compound & symmetry & system & experimental value & method & remark & result \\
\hline
SrRuO3 (strontium ruthenium oxide) & #140 & under biaxial strain of +0.5% in the (001) plane & unstrained SrRuO3 (Pnma): saturation moment per atom 0.32 μB & DFT (PBEsol) & - & net magnetization 0.32 μB per atom \\
HfPtS4 (hafnium platinum sulfide) & #10 & under uniaxial strain of -4.5% in the [001] direction & - & PBE+D3(BJ) & doubtful & me* 0.42 mₑ \\
CaCd2Sb2 (calcium cadmium antimonide) & #164 & - & - & HSE06@PBE & doubtful: the step to a band edge, which was taken from another method's bands, may not hold here & calculated direct gap Eg,dir 0.612 eV \\
ordered Na0.5Li0.5Cl0.5Br0.5 & #160 & under uniaxial strain of -2.25% in the [0001] direction & - & GW (G0W0@PBE) & - & calculated direct gap Eg,dir 7.125 eV \\
Cs2LiInCl6 (cesium lithium indium chloride) & #166 & - & - & r2SCAN meta-GGA & - & me* 0.83 mₑ \\
intermetallic Zr4Al3 & #191 & +2.4% equibiaxial strain in (0001), other strain components zero & - & EAM (force field) & doubtful: it relaxed to a cell whose proportions differ from the given one's by over 8% & strain energy Es 15.71 meV/atom; average in-plane normal stress (+ tensile, − compressive) 4.860 GPa \\
intermetallic AgCu2Sn & #166 & at a pressure of 1.5 GPa & - & r2SCAN meta-GGA & - & unit-cell parameter a 4.456 Å; lattice parameter c 21.78 Å; density ρ 9.410 g/cm³; mean nearest-neighbor separation 2.658 Å; shortest center-to-vertex distance in the Sn coordination polyhedron 2.636 Å; d_max from Sn to its first coordination shell 3.272 Å \\
ZrSnSe4 & - & sheet, +1.5% biaxial strain in its plane & - & r2SCAN meta-GGA & - & frequency of the lowest Γ-point optical mode (negative values denote imaginary frequencies) 25.74 cm⁻¹ \\
BeZnSeTe & #25 & under biaxial strain of +2.4% in the (100) plane & - & PBE+D3(BJ) & - & strain energy Es 5.041 meV/atom; average in-plane normal stress (+ tensile, − compressive) 1.491 GPa \\
CuPt-ordered Ga2AsSb & R3m & - & - & DFT (PBE) & doubtful & density ρ 5.191 g/cm³ \\
WMo3O12 & Pm & +1.5% uniaxial strain along [100] & - & PBE+rVV10L & - & me* 1.12 mₑ \\
SnZr2S6 (tin zirconium sulfide) & - & 2D sheet & - & DFT (PBEsol) & - & conduction band minimum below the vacuum level 5.93 eV \\
AlN & P63/mmc & - & AlN (wurtzite, P63mc): band gap 6.1 eV (0 K) & GW (G0W0@PBE) & - & calculated energy band gap 6.33 eV \\
HfO2 & P42/nmc & +2% biaxial strain in the (001) plane & unstrained HfO2 (phase not stated): band gap 5.8 eV (approximate value) & r2SCAN meta-GGA & - & calculated energy band gap 4.87 eV \\
rutile SnO2 & P42/mnm & +3% biaxial strain in the (001) plane & unstrained SnO2 (rutile, P42/mnm): band gap 3.7 eV & PBE0 & - & calculated direct gap Eg,dir 2.831 eV \\
Si2GeO6 & #21 & under uniaxial strain of +0.8% in the [100] direction & - & DFT (PBEsol) & - & strain energy Es 0.300 meV/atom; uniaxial stress (tension positive) 0.947 GPa \\
ordered CaMo0.5W0.5O4 & #82 & - & - & PET-MAD-S 1.6 (machine-learned potential) & - & stiffness matrix element C44 35.02 GPa \\
MoAl2 & I41/amd & at 4 GPa & - & DFT (PBE) & - & unit-cell parameter a 3.864 Å; lattice parameter c 23.87 Å; density ρ 5.588 g/cm³; mean nearest-neighbor separation 2.624 Å \\
Bi5SbTe6 & P3m1 & +0.75% biaxial strain in the (0001) plane & - & PBEsol+D3(BJ) & doubtful: the gap is so narrow that the bands may be crossed or inverted & calculated energy band gap 0.05 eV \\
InGaAlP3 & P3m1 & +3% biaxial strain in the (0001) plane, other dimensions held & - & HSEsol & - & calculated energy band gap 1.59 eV \\
ordered Sn0.8Ge0.2Se2 & #164 & - & - & r²SCAN+rVV10 & - & calculated energy band gap 0.20 eV \\
ordered HgS0.6Se0.4 & #119 & - & - & DFT (PBEsol) & - & density ρ 7.816 g/cm³; mean nearest-neighbor separation 2.580 Å; unit-cell parameter a 4.234 Å; lattice parameter c 29.79 Å; average Hg-site bond length (4 nearest neighbors) 2.589 Å \\
ordered Mg0.75Zn0.25O & #25 & under biaxial strain of -1.5% in the (010) plane & - & DFT (PBEsol) & without LO-TO splitting & top zone-centre optical mode 572 cm⁻¹ \\
InGa2N3 (indium gallium nitride) & #119 & - & - & GFN1-xTB (tight binding) & - & atomic volume 14.2 Å^3/atom \\